formula	space group	system	experiment	theory	result
Nb<sub>2</sub>Ta<sub>2</sub>AlGa	P-6m2	m/n superlattice, m = 1, n = 1	-	r2SCAN	density of states within about 0.4 eV of the Fermi energy 0.675 states/eV per atom
Y<sub>2</sub>SiGe	Amm2	m/n superlattice, m = 1, n = 1	-	r2SCAN+rVV10	density of states within about 0.4 eV of the Fermi energy 0.472 states/eV per atom
CoNi3Se2S2	Cmm2	1 + 1 superlattice	-	PBEsol	incompressibility 56 GPa
CoIrPt<sub>2</sub>Cu<sub>2</sub>	Cm	m/n superlattice, m = 2, n = 2	-	PBEsol	average nearest-neighbor distance around Co (CN = 12) 2.608 angstrom; average nearest-neighbor distance around Ir (CN = 12) 2.659 angstrom
BaSrAg<sub>4</sub>Pd<sub>2</sub>	Amm2	m/n superlattice, m = 1, n = 1	-	r2SCAN	mean atomic volume 23 Å3/atom
beta-HgS	F-43m	-	HgS (cinnabar, P3121): longitudinal speed of sound 2.4 km/s, transverse speed of sound 1.27 km/s; HgS (phase not stated): Debye temperature 152 K (calorimetric, extrapolated to 0 K)	LDA	longitudinal sound velocity v<sub>l</sub> (polycrystalline) 3.356 km s⁻¹; polycrystalline shear wave velocity 1.428 km s⁻¹; θ<sub>D</sub> from elastic constants 165.0 K
V<sub>3</sub>Cr<sub>3</sub>Sn<sub>2</sub>	R-3	m/n superlattice, m = 2, n = 2	-	r2SCAN	density of states within about 0.4 eV of the Fermi energy 0.690 states/eV per atom
PtAuAl	Cmmm	m/n superlattice, m = 1, n = 1	-	HSE06	computed energy band gap 0.0 eV
Ti4CN	Pmma	2 + 2 superlattice	-	r2SCAN	mass per unit volume 4.630 g/cm^3; average nearest-neighbor distance 2.077 angstrom; unit-cell parameter a 4.184 angstrom; unit cell dimension b 4.185 angstrom; c 8.911 angstrom; average nearest-neighbor distance around N (CN = 6) 2.086 angstrom
delta-Pd<sub>2</sub>Al<sub>3</sub>	P-3m1	-	-	PBEsol	density of states within about 0.4 eV of the Fermi energy 0.238 states/eV per atom
Sc<sub>2</sub>C	P-3m1	-	-	r2SCAN	formation enthalpy -0.6 eV/atom
RuIrNi<sub>4</sub>Al<sub>2</sub>C	P4mm	m/n superlattice, m = 1, n = 1	-	SCAN+rVV10	mean atomic volume 11 Å3/atom